First-principles data

Q: What does transition-state theory with Eckart tunneling on ωB97M-V//ωB97X-D3(BJ) give for the gas-phase oxidative addition of CH3CH2I to the acetylacetonate complex Ir(C2H4)(acac), yielding the iodine-bearing product Ir(C2H4)(C2H5)(acac)I (acac: acetylacetonate) (remark: this method missed its lab check on rates; overstated, as the saddle lies below the reactants; may be far slower at low pressure; backside and radical paths weren't searched)?
A: The log₁₀ of the second-order rate constant (cm³ molecule⁻¹ s⁻¹) in the infinite-pressure limit at 100 °C is -10.7, the log₁₀ of the second-order rate constant (cm³ molecule⁻¹ s⁻¹) in the infinite-pressure limit at 200 °C is -11.7, the log₁₀ of the second-order rate constant (cm³ molecule⁻¹ s⁻¹) in the infinite-pressure limit at 300 °C is -12.4 and the log₁₀ of the second-order rate constant (cm³ molecule⁻¹ s⁻¹) in the infinite-pressure limit at 400 °C is -12.8.

Q: What does transition-state theory with Eckart tunneling on ωB97M-V//ωB97X-D3(BJ) give for the homogeneous gas reaction in which InH(CH3)2 and SiH4 swap ligands to yield InH2(CH3) and SiH3CH3 (remark: not checked against measurements)?
A: The log₁₀ of the second-order rate constant (cm³ molecule⁻¹ s⁻¹) in the infinite-pressure limit at 100 °C is -31.7, the log₁₀ of the second-order rate constant (cm³ molecule⁻¹ s⁻¹) in the infinite-pressure limit at 200 °C is -27.8, the log₁₀ of the second-order rate constant (cm³ molecule⁻¹ s⁻¹) in the infinite-pressure limit at 300 °C is -25.3 and the log₁₀ of the second-order rate constant (cm³ molecule⁻¹ s⁻¹) in the infinite-pressure limit at 400 °C is -23.5.

Q: What does transition-state theory with Eckart tunneling on PBE0-D3(BJ)//ωB97X-D3(BJ) (ωB97X-V for some structures) give for the gas-phase protolysis MoHCp(CO)3 + CH3OH → MoH(CH3O)(CO)3 + CpH (remark: the same calculation in ωB97M-V missed its lab check on rates)?
A: The log₁₀ of the second-order rate constant (cm³ molecule⁻¹ s⁻¹) in the infinite-pressure limit at 100 °C is -33.5, the log₁₀ of the second-order rate constant (cm³ molecule⁻¹ s⁻¹) in the infinite-pressure limit at 200 °C is -29.4, the log₁₀ of the second-order rate constant (cm³ molecule⁻¹ s⁻¹) in the infinite-pressure limit at 300 °C is -26.7 and the log₁₀ of the second-order rate constant (cm³ molecule⁻¹ s⁻¹) in the infinite-pressure limit at 400 °C is -24.8.

Q: What does transition-state theory with Eckart tunneling on PW6B95-D3(BJ)//ωB97X-D3(BJ) (ωB97X-V for some structures) give for the homogeneous gas reaction in which WH(O)Cl3 and SiH4 swap ligands to yield WH2(O)Cl2 and SiH3Cl (remark: not checked against measurements; part of the path wasn't followed, so the barrier may be higher)?
A: The log₁₀ of the second-order rate constant (cm³ molecule⁻¹ s⁻¹) in the infinite-pressure limit at 100 °C is -23.1, the log₁₀ of the second-order rate constant (cm³ molecule⁻¹ s⁻¹) in the infinite-pressure limit at 200 °C is -21.1, the log₁₀ of the second-order rate constant (cm³ molecule⁻¹ s⁻¹) in the infinite-pressure limit at 300 °C is -19.8 and the log₁₀ of the second-order rate constant (cm³ molecule⁻¹ s⁻¹) in the infinite-pressure limit at 400 °C is -18.8.

Task: estimate the transition-state theory with Eckart tunneling on r2SCAN-D4//ωB97X-D3(BJ) result for the gas-phase oxygen transfer Ir(acac)(cod) + N2O → IrO(acac)(cod) + N2 (acac: acetylacetonate, cod: 1,5-cyclooctadiene) (remark: the same calculation in ωB97M-V missed its lab check on rates; needs a change of spin, so may be far slower; strong spin-orbit coupling is left out; a far lower saddle may exist).
Answer: triplet-channel log₁₀[k∞(100 °C)/(cm³ molecule⁻¹ s⁻¹)] -32.6, triplet-channel log₁₀[k∞(200 °C)/(cm³ molecule⁻¹ s⁻¹)] -28.4, triplet-channel log₁₀[k∞(300 °C)/(cm³ molecule⁻¹ s⁻¹)] -25.7 and triplet-channel log₁₀[k∞(400 °C)/(cm³ molecule⁻¹ s⁻¹)] -23.7

Task: estimate the transition-state theory with Eckart tunneling on PBE0-D3(BJ)//ωB97X-D3(BJ) result for the gas-phase protolysis MoHCp(CO)3 + HCOOH → Mo(HCOO)Cp(CO)3 + H2 (remark: the same calculation in ωB97M-V missed its lab check on rates).
Answer: log₁₀ of the second-order rate constant (cm³ molecule⁻¹ s⁻¹) in the infinite-pressure limit at 100 °C -39.5, log₁₀ of the second-order rate constant (cm³ molecule⁻¹ s⁻¹) in the infinite-pressure limit at 200 °C -34.2, log₁₀ of the second-order rate constant (cm³ molecule⁻¹ s⁻¹) in the infinite-pressure limit at 300 °C -30.7 and log₁₀ of the second-order rate constant (cm³ molecule⁻¹ s⁻¹) in the infinite-pressure limit at 400 °C -28.1

Task: estimate the transition-state theory with Eckart tunneling on PW6B95-D3(BJ)//ωB97X-D3(BJ) result for the gas-phase protolysis NiCp(NO) + HCl → NiCl(NO) + CpH (remark: the same calculation in ωB97M-V missed its lab check on rates; spin-contaminated; part of the path wasn't followed, so the barrier may be higher; a lower saddle may exist).
Answer: log₁₀ of the second-order rate constant (cm³ molecule⁻¹ s⁻¹) in the infinite-pressure limit at 100 °C -22.7, log₁₀ of the second-order rate constant (cm³ molecule⁻¹ s⁻¹) in the infinite-pressure limit at 200 °C -20.4, log₁₀ of the second-order rate constant (cm³ molecule⁻¹ s⁻¹) in the infinite-pressure limit at 300 °C -18.8 and log₁₀ of the second-order rate constant (cm³ molecule⁻¹ s⁻¹) in the infinite-pressure limit at 400 °C -17.7

Task: estimate the transition-state theory with Eckart tunneling on PW6B95-D3(BJ)//ωB97X-D3(BJ) result for the gas-phase addition W((CH3)3CN)2(N(CH3)2)2 + HCl → W((CH3)3CNH)((CH3)3CN)(N(CH3)2)2Cl (remark: not checked against measurements; overstated, as the saddle lies below the reactants; may be far slower at low pressure).
Answer: log₁₀ of the second-order rate constant (cm³ molecule⁻¹ s⁻¹) in the infinite-pressure limit at 100 °C -10.0, log₁₀ of the second-order rate constant (cm³ molecule⁻¹ s⁻¹) in the infinite-pressure limit at 200 °C -10.7, log₁₀ of the second-order rate constant (cm³ molecule⁻¹ s⁻¹) in the infinite-pressure limit at 300 °C -11.2 and log₁₀ of the second-order rate constant (cm³ molecule⁻¹ s⁻¹) in the infinite-pressure limit at 400 °C -11.5

Task: estimate the transition-state theory with Eckart tunneling on PBE0-D3(BJ)//ωB97X-D3(BJ) result for the gas-phase oxidative addition WCp2 + SiH2Cl2 → W(SiH2Cl)Cp2Cl (remark: the same calculation in ωB97M-V missed its lab check on rates; needs a change of spin, so may be far slower; overstated, as the saddle lies below the reactants; may be far slower at low pressure; strong spin-orbit coupling is left out).
Answer: triplet-channel log₁₀[k∞(100 °C)/(cm³ molecule⁻¹ s⁻¹)] -14.9, triplet-channel log₁₀[k∞(200 °C)/(cm³ molecule⁻¹ s⁻¹)] -14.9, triplet-channel log₁₀[k∞(300 °C)/(cm³ molecule⁻¹ s⁻¹)] -14.8 and triplet-channel log₁₀[k∞(400 °C)/(cm³ molecule⁻¹ s⁻¹)] -14.8

Q: What does transition-state theory with Eckart tunneling on ωB97M-V//ωB97X-D3(BJ) give for the gas-phase reaction InHF2 + H2 → InH2F + HF (remark: this method missed its lab check on rates)?
A: The log₁₀ of the second-order rate constant (cm³ molecule⁻¹ s⁻¹) in the infinite-pressure limit at 100 °C is -22.6, the log₁₀ of the second-order rate constant (cm³ molecule⁻¹ s⁻¹) in the infinite-pressure limit at 200 °C is -20.3, the log₁₀ of the second-order rate constant (cm³ molecule⁻¹ s⁻¹) in the infinite-pressure limit at 300 °C is -18.8 and the log₁₀ of the second-order rate constant (cm³ molecule⁻¹ s⁻¹) in the infinite-pressure limit at 400 °C is -17.7.

Task: estimate the transition-state theory with Eckart tunneling on r2SCAN-D4//ωB97X-D3(BJ) result for the oxidative addition Pt(CH3)2(g) + SiHCl3(g) → PtH(SiCl3)(CH3)2(g) (remark: the same calculation in ωB97M-V missed its lab check on rates; in ωB97M-V at 300 °C it's limited by collisions, so only an upper bound; overstated, as the saddle lies below the reactants; may be far slower at low pressure).
Answer: log₁₀ of the second-order rate constant (cm³ molecule⁻¹ s⁻¹) in the infinite-pressure limit at 100 °C -9.6, log₁₀ of the second-order rate constant (cm³ molecule⁻¹ s⁻¹) in the infinite-pressure limit at 200 °C -9.6, log₁₀ of the second-order rate constant (cm³ molecule⁻¹ s⁻¹) in the infinite-pressure limit at 300 °C -9.5 and log₁₀ of the second-order rate constant (cm³ molecule⁻¹ s⁻¹) in the infinite-pressure limit at 400 °C -9.5

Task: estimate the transition-state theory with Eckart tunneling on ωB97M-V//ωB97X-D3(BJ) result for the homogeneous gas reaction in which HfH(CH3O)3 and AlH3 swap ligands to yield HfH2(CH3O)2 and AlH2(CH3O) (remark: not checked against measurements; in ωB97M-V at 300 °C it's limited by the products' separation, so only an upper bound; overstated, as the saddle lies below the reactants; the pair may be trapped as a complex).
Answer: log₁₀ of the second-order rate constant (cm³ molecule⁻¹ s⁻¹) in the infinite-pressure limit at 100 °C -13.9, log₁₀ of the second-order rate constant (cm³ molecule⁻¹ s⁻¹) in the infinite-pressure limit at 200 °C -12.4, log₁₀ of the second-order rate constant (cm³ molecule⁻¹ s⁻¹) in the infinite-pressure limit at 300 °C -11.4 and log₁₀ of the second-order rate constant (cm³ molecule⁻¹ s⁻¹) in the infinite-pressure limit at 400 °C -10.9

Task: estimate the transition-state theory with Eckart tunneling on ωB97M-V//ωB97X-D3(BJ) result for the oxidative addition Co(CO)3(g) + CH4(g) → CoH(CH3)(CO)3(g) (remark: this method missed its lab check on rates; may be far slower at low pressure).
Answer: log₁₀ of the second-order rate constant (cm³ molecule⁻¹ s⁻¹) in the infinite-pressure limit at 100 °C -24.7, log₁₀ of the second-order rate constant (cm³ molecule⁻¹ s⁻¹) in the infinite-pressure limit at 200 °C -22.0, log₁₀ of the second-order rate constant (cm³ molecule⁻¹ s⁻¹) in the infinite-pressure limit at 300 °C -20.3 and log₁₀ of the second-order rate constant (cm³ molecule⁻¹ s⁻¹) in the infinite-pressure limit at 400 °C -19.0

Task: estimate the transition-state theory with Eckart tunneling on CCSD(T)//ωB97X-D3(BJ) result for the reaction WO2Cl2(g) + SiH2Cl2(g) → WO2(SiHCl2)Cl(g) + HCl(g) (remark: not checked against measurements; its basis overbinds saddles with such heavy atoms, so the barrier is probably too low).
Answer: log₁₀ of the second-order rate constant (cm³ molecule⁻¹ s⁻¹) in the infinite-pressure limit at 100 °C -39.1, log₁₀ of the second-order rate constant (cm³ molecule⁻¹ s⁻¹) in the infinite-pressure limit at 200 °C -33.9, log₁₀ of the second-order rate constant (cm³ molecule⁻¹ s⁻¹) in the infinite-pressure limit at 300 °C -30.5 and log₁₀ of the second-order rate constant (cm³ molecule⁻¹ s⁻¹) in the infinite-pressure limit at 400 °C -28.1

Q: What does transition-state theory with Eckart tunneling on r2SCAN-D4//ωB97X-D3(BJ) give for the gas-phase reaction PtF6 + CH3SH → Pt(CH3S)F5 + HF (remark: the same calculation in ωB97M-V missed its lab check on rates; in ωB97M-V at 300 °C it's limited by collisions, so only an upper bound; one step's saddle wasn't found in DFT; overstated, as the saddle lies below the reactants; strong spin-orbit coupling is left out)?
A: The log₁₀ of the second-order rate constant (cm³ molecule⁻¹ s⁻¹) in the infinite-pressure limit at 100 °C is -9.5, the log₁₀ of the second-order rate constant (cm³ molecule⁻¹ s⁻¹) in the infinite-pressure limit at 200 °C is -9.4, the log₁₀ of the second-order rate constant (cm³ molecule⁻¹ s⁻¹) in the infinite-pressure limit at 300 °C is -9.4 and the log₁₀ of the second-order rate constant (cm³ molecule⁻¹ s⁻¹) in the infinite-pressure limit at 400 °C is -9.3.

Q: What does transition-state theory with Eckart tunneling on CCSD(T)//ωB97X-D3(BJ) give for WO2Cl2(g) + CH3C(O)OH(g) → WO2(CH3C(O)O)Cl(g) + HCl(g) (remark: the same calculation in ωB97M-V missed its lab check on rates; a lower saddle may exist; its basis overbinds saddles with such heavy atoms, so the barrier is probably too low)?
A: The log₁₀ of the second-order rate constant (cm³ molecule⁻¹ s⁻¹) in the infinite-pressure limit at 100 °C is -18.1, the log₁₀ of the second-order rate constant (cm³ molecule⁻¹ s⁻¹) in the infinite-pressure limit at 200 °C is -17.4, the log₁₀ of the second-order rate constant (cm³ molecule⁻¹ s⁻¹) in the infinite-pressure limit at 300 °C is -17.0 and the log₁₀ of the second-order rate constant (cm³ molecule⁻¹ s⁻¹) in the infinite-pressure limit at 400 °C is -16.6.

Task: estimate the transition-state theory with Eckart tunneling on PW6B95-D3(BJ)//ωB97X-D3(BJ) result for the gas-phase reaction PtF6 + HI → PtF5I + HF (remark: the same calculation in ωB97M-V missed its lab check on rates; in ωB97M-V at 300 °C it's limited by collisions, so only an upper bound; one step's saddle wasn't found in DFT; overstated, as the saddle lies below the reactants; strong spin-orbit coupling is left out).
Answer: log₁₀ of the second-order rate constant (cm³ molecule⁻¹ s⁻¹) in the infinite-pressure limit at 100 °C -9.6, log₁₀ of the second-order rate constant (cm³ molecule⁻¹ s⁻¹) in the infinite-pressure limit at 200 °C -9.6, log₁₀ of the second-order rate constant (cm³ molecule⁻¹ s⁻¹) in the infinite-pressure limit at 300 °C -9.5 and log₁₀ of the second-order rate constant (cm³ molecule⁻¹ s⁻¹) in the infinite-pressure limit at 400 °C -9.5

Task: estimate the transition-state theory with Eckart tunneling on PBE0-D3(BJ)//ωB97X-D3(BJ) result for the gas-phase reaction Ru(dmpd)2 + Si(NH2)4 → Ru(dmpd)(NH2) + Si(NH2)3(CH(C(CH2)(CH3))2) (second reactant: a molecular model of an amino group; surface modeled: silicon nitride; dmpd: 2,4-dimethylpentadienyl) (remark: not checked against measurements; another of the model's groups binds in the highest saddle, which may lie too low; a lower saddle may exist).
Answer: log₁₀ of the second-order rate constant (cm³ molecule⁻¹ s⁻¹) in the infinite-pressure limit at 100 °C -41.1, log₁₀ of the second-order rate constant (cm³ molecule⁻¹ s⁻¹) in the infinite-pressure limit at 200 °C -35.8, log₁₀ of the second-order rate constant (cm³ molecule⁻¹ s⁻¹) in the infinite-pressure limit at 300 °C -32.4 and log₁₀ of the second-order rate constant (cm³ molecule⁻¹ s⁻¹) in the infinite-pressure limit at 400 °C -29.9

Q: What does transition-state theory with Eckart tunneling on PW6B95-D3(BJ)//ωB97X-D3(BJ) give for the oxidative addition Rh(CH2CHCH2)(CO)2(g) + SiHCl3(g) → RhH(CH2CHCH2)(SiCl3)(CO)2(g) (remark: the same calculation in ωB97M-V missed its lab check on rates; overstated, as the saddle lies below the reactants; may be far slower at low pressure)?
A: The log₁₀ of the second-order rate constant (cm³ molecule⁻¹ s⁻¹) in the infinite-pressure limit at 100 °C is -16.3, the log₁₀ of the second-order rate constant (cm³ molecule⁻¹ s⁻¹) in the infinite-pressure limit at 200 °C is -16.1, the log₁₀ of the second-order rate constant (cm³ molecule⁻¹ s⁻¹) in the infinite-pressure limit at 300 °C is -16.0 and the log₁₀ of the second-order rate constant (cm³ molecule⁻¹ s⁻¹) in the infinite-pressure limit at 400 °C is -16.0.

Q: What does transition-state theory with Eckart tunneling on r2SCAN-D4//ωB97X-D3(BJ) give for the GeH3 + CHF3 abstraction channel of the gas-phase GeH4 + CF3 reaction?
A: The log₁₀ of the second-order rate constant (cm³ molecule⁻¹ s⁻¹) in the infinite-pressure limit at 100 °C is -12.5, the log₁₀ of the second-order rate constant (cm³ molecule⁻¹ s⁻¹) in the infinite-pressure limit at 200 °C is -12.4, the log₁₀ of the second-order rate constant (cm³ molecule⁻¹ s⁻¹) in the infinite-pressure limit at 300 °C is -12.3 and the log₁₀ of the second-order rate constant (cm³ molecule⁻¹ s⁻¹) in the infinite-pressure limit at 400 °C is -12.2.

Task: estimate the transition-state theory with Eckart tunneling on PW6B95-D3(BJ)//ωB97X-D3(BJ) result for the gas-phase reaction Ti(CH3)Cl3 + HCOOH → Ti(HCOO)Cl3 + CH4 (remark: the same calculation in ωB97M-V missed its lab check on rates).
Answer: log₁₀ of the second-order rate constant (cm³ molecule⁻¹ s⁻¹) in the infinite-pressure limit at 100 °C -19.1, log₁₀ of the second-order rate constant (cm³ molecule⁻¹ s⁻¹) in the infinite-pressure limit at 200 °C -18.4, log₁₀ of the second-order rate constant (cm³ molecule⁻¹ s⁻¹) in the infinite-pressure limit at 300 °C -17.8 and log₁₀ of the second-order rate constant (cm³ molecule⁻¹ s⁻¹) in the infinite-pressure limit at 400 °C -17.4

Q: What does transition-state theory with Eckart tunneling on ωB97M-V//ωB97X-D3(BJ) give for the gas-phase reaction of Pt(acac)2 with SiHCl3 to form Pt(SiCl3)(acac) and acetylacetone (Hacac) (Hacac: acetylacetone (enol), acac: acetylacetonate) (remark: not checked against measurements)?
A: The log₁₀ of the second-order rate constant (cm³ molecule⁻¹ s⁻¹) in the infinite-pressure limit at 100 °C is -29.7, the log₁₀ of the second-order rate constant (cm³ molecule⁻¹ s⁻¹) in the infinite-pressure limit at 200 °C is -26.5, the log₁₀ of the second-order rate constant (cm³ molecule⁻¹ s⁻¹) in the infinite-pressure limit at 300 °C is -24.5 and the log₁₀ of the second-order rate constant (cm³ molecule⁻¹ s⁻¹) in the infinite-pressure limit at 400 °C is -23.0.

Task: estimate the transition-state theory with Eckart tunneling on r2SCAN-D4//ωB97X-D3(BJ) result for the oxidative addition Pt(CH3)2(CO)2(g) + CH4(g) → PtH(CH3)3(CO)2(g) (remark: the same calculation in ωB97M-V missed its lab check on rates; may be far slower at low pressure).
Answer: log₁₀ of the second-order rate constant (cm³ molecule⁻¹ s⁻¹) in the infinite-pressure limit at 100 °C -44.1, log₁₀ of the second-order rate constant (cm³ molecule⁻¹ s⁻¹) in the infinite-pressure limit at 200 °C -37.6, log₁₀ of the second-order rate constant (cm³ molecule⁻¹ s⁻¹) in the infinite-pressure limit at 300 °C -33.2 and log₁₀ of the second-order rate constant (cm³ molecule⁻¹ s⁻¹) in the infinite-pressure limit at 400 °C -30.1

Task: estimate the transition-state theory with Eckart tunneling on ωB97M-V//ωB97X-D3(BJ) result for the gas-phase reaction ReCl5 + H2O2 → Re(OOH)Cl4 + HCl (remark: this method missed its lab check on rates; strong spin-orbit coupling is left out).
Answer: log₁₀ of the second-order rate constant (cm³ molecule⁻¹ s⁻¹) in the infinite-pressure limit at 100 °C -16.5, log₁₀ of the second-order rate constant (cm³ molecule⁻¹ s⁻¹) in the infinite-pressure limit at 200 °C -16.0, log₁₀ of the second-order rate constant (cm³ molecule⁻¹ s⁻¹) in the infinite-pressure limit at 300 °C -15.7 and log₁₀ of the second-order rate constant (cm³ molecule⁻¹ s⁻¹) in the infinite-pressure limit at 400 °C -15.4

Task: estimate the transition-state theory with Eckart tunneling on ωB97M-V//ωB97X-D3(BJ) result for the gas-phase reaction Cu[MeC(NMe)2] + OH → Cu(CH3NC(CH2)NCH3) + H2O (Me-amd: N,N'-dimethylacetamidinate) (remark: not checked against measurements; in ωB97M-V at 300 °C it's limited by collisions, so only an upper bound; overstated, as the saddle lies below the reactants; the pair may be trapped as a complex).
Answer: log₁₀ of the second-order rate constant (cm³ molecule⁻¹ s⁻¹) in the infinite-pressure limit at 100 °C -9.2, log₁₀ of the second-order rate constant (cm³ molecule⁻¹ s⁻¹) in the infinite-pressure limit at 200 °C -9.2, log₁₀ of the second-order rate constant (cm³ molecule⁻¹ s⁻¹) in the infinite-pressure limit at 300 °C -9.3 and log₁₀ of the second-order rate constant (cm³ molecule⁻¹ s⁻¹) in the infinite-pressure limit at 400 °C -9.7

Q: What does transition-state theory with Eckart tunneling on PBE0-D3(BJ)//ωB97X-D3(BJ) give for the homogeneous gas reaction in which MoO2Cl2 and SiF4 swap ligands to yield MoO2ClF and SiClF3 (remark: not checked against measurements)?
A: The log₁₀ of the second-order rate constant (cm³ molecule⁻¹ s⁻¹) in the infinite-pressure limit at 100 °C is -29.5, the log₁₀ of the second-order rate constant (cm³ molecule⁻¹ s⁻¹) in the infinite-pressure limit at 200 °C is -26.4, the log₁₀ of the second-order rate constant (cm³ molecule⁻¹ s⁻¹) in the infinite-pressure limit at 300 °C is -24.3 and the log₁₀ of the second-order rate constant (cm³ molecule⁻¹ s⁻¹) in the infinite-pressure limit at 400 °C is -22.8.

Task: estimate the transition-state theory with Eckart tunneling on PBE0-D3(BJ)//ωB97X-D3(BJ) result for gas-phase ligand exchange between Ir(acac)(CO)2 and GeH4 forming IrH(CO)2 and GeH3OC(CH3)(CHC(CH3)(O)) (acac: acetylacetonate) (remark: not checked against measurements).
Answer: log₁₀ of the second-order rate constant (cm³ molecule⁻¹ s⁻¹) in the infinite-pressure limit at 100 °C -35.1, log₁₀ of the second-order rate constant (cm³ molecule⁻¹ s⁻¹) in the infinite-pressure limit at 200 °C -29.0, log₁₀ of the second-order rate constant (cm³ molecule⁻¹ s⁻¹) in the infinite-pressure limit at 300 °C -25.7 and log₁₀ of the second-order rate constant (cm³ molecule⁻¹ s⁻¹) in the infinite-pressure limit at 400 °C -23.8

Task: estimate the transition-state theory with Eckart tunneling on PBE0-D3(BJ)//ωB97X-D3(BJ) result for the gas-phase protolysis Rh(C2H4)2Cp + CH3SH → Rh(C2H4)2(CH3S) + CpH (remark: the same calculation in ωB97M-V missed its lab check on rates; part of the path wasn't followed, so the barrier may be higher).
Answer: log₁₀ of the second-order rate constant (cm³ molecule⁻¹ s⁻¹) in the infinite-pressure limit at 100 °C -27.1, log₁₀ of the second-order rate constant (cm³ molecule⁻¹ s⁻¹) in the infinite-pressure limit at 200 °C -24.4, log₁₀ of the second-order rate constant (cm³ molecule⁻¹ s⁻¹) in the infinite-pressure limit at 300 °C -22.7 and log₁₀ of the second-order rate constant (cm³ molecule⁻¹ s⁻¹) in the infinite-pressure limit at 400 °C -21.4

Task: estimate the transition-state theory with Eckart tunneling on PW6B95-D3(BJ)//ωB97X-D3(BJ) result for the gas-phase reaction of cobalt acetylacetonate, Co(acac)2, with CH3 to form Co(CH3C(O)CHC(CH2)O)(acac) and CH4 (acac: acetylacetonate) (remark: not checked against measurements).
Answer: log₁₀ of the second-order rate constant (cm³ molecule⁻¹ s⁻¹) in the infinite-pressure limit at 100 °C -16.0, log₁₀ of the second-order rate constant (cm³ molecule⁻¹ s⁻¹) in the infinite-pressure limit at 200 °C -15.4, log₁₀ of the second-order rate constant (cm³ molecule⁻¹ s⁻¹) in the infinite-pressure limit at 300 °C -14.9 and log₁₀ of the second-order rate constant (cm³ molecule⁻¹ s⁻¹) in the infinite-pressure limit at 400 °C -14.6

Task: estimate the transition-state theory with Eckart tunneling on PW6B95-D3(BJ)//ωB97X-D3(BJ) result for the gas-phase ligand exchange SiH2I2 + TiCl4 → SiHClI2 + TiHCl3 (remark: not checked against measurements; part of the path wasn't followed, so the barrier may be higher).
Answer: log₁₀ of the second-order rate constant (cm³ molecule⁻¹ s⁻¹) in the infinite-pressure limit at 100 °C -28.7, log₁₀ of the second-order rate constant (cm³ molecule⁻¹ s⁻¹) in the infinite-pressure limit at 200 °C -25.8, log₁₀ of the second-order rate constant (cm³ molecule⁻¹ s⁻¹) in the infinite-pressure limit at 300 °C -23.9 and log₁₀ of the second-order rate constant (cm³ molecule⁻¹ s⁻¹) in the infinite-pressure limit at 400 °C -22.6

Q: What does transition-state theory with Eckart tunneling on ωB97M-V//ωB97X-D3(BJ) give for the gas-phase protolysis of SiH2(CH3)(N(CH3)2) by H2 to SiH3N(CH3)2 + CH4 (remark: this method missed its lab check on rates)?
A: The log₁₀ of the second-order rate constant (cm³ molecule⁻¹ s⁻¹) in the infinite-pressure limit at 100 °C is -50.0, the log₁₀ of the second-order rate constant (cm³ molecule⁻¹ s⁻¹) in the infinite-pressure limit at 200 °C is -42.3, the log₁₀ of the second-order rate constant (cm³ molecule⁻¹ s⁻¹) in the infinite-pressure limit at 300 °C is -37.1 and the log₁₀ of the second-order rate constant (cm³ molecule⁻¹ s⁻¹) in the infinite-pressure limit at 400 °C is -33.4.

Task: estimate the transition-state theory with Eckart tunneling on PW6B95-D3(BJ)//ωB97X-D3(BJ) result for the gas-phase oxidative addition Ir(CH2CHCH2)(CO)2 + HI → IrH(CH2CHCH2)I(CO)2 (remark: the same calculation in ωB97M-V missed its lab check on rates; overstated, as the saddle lies below the reactants; may be far slower at low pressure).
Answer: log₁₀ of the second-order rate constant (cm³ molecule⁻¹ s⁻¹) in the infinite-pressure limit at 100 °C -11.9, log₁₀ of the second-order rate constant (cm³ molecule⁻¹ s⁻¹) in the infinite-pressure limit at 200 °C -12.3, log₁₀ of the second-order rate constant (cm³ molecule⁻¹ s⁻¹) in the infinite-pressure limit at 300 °C -12.5 and log₁₀ of the second-order rate constant (cm³ molecule⁻¹ s⁻¹) in the infinite-pressure limit at 400 °C -12.7